Computed values

| Crystal | Symmetry | Functional | Result |
|---|---|---|---|
| Cd2P2Se6 | P-31m | r2SCAN | effective hole mass mh* along the direction of largest mass 1.46 m₀; energy separation between the highest and second-highest valence bands at the VBM k-point 0.70 eV; minimum energy separation to the next conduction band for states near the CBM 0.88 eV; smallest energy separation to the next band among states near the valence band maximum 0.45 eV; r2SCAN hole effective mass averaged in the layer plane 0.52 m₀ |
| zinc-blende manganese monoselenide | F-43m, #216 | r2SCAN | effective hole mass mh* along the direction of largest mass 4.29 m₀; energy separation between the highest and second-highest valence bands at the VBM k-point 0.29 eV; minimum energy separation to the next conduction band for states near the CBM 0.45 eV; smallest energy separation to the next band among states near the valence band maximum 0.00 eV |